Calculated properties

compound; symmetry; functional; remark; formation energy [eV atom⁻¹]
ZnGa2SnN4; Pmm2; DFT-r2SCAN; -; -0.30
tetragonal Al2S2Te; No. 109; PET-OMAD-S (machine-learned potential); -; -0.85
orthorhombic AgCd3Ba2Ge4; No. 21; DFT-r2SCAN; -; -0.43
Cs2SnHgBr6; R-3; optB88-vdW; doubtful: it includes the strain energy of another functional's geometry; -1.42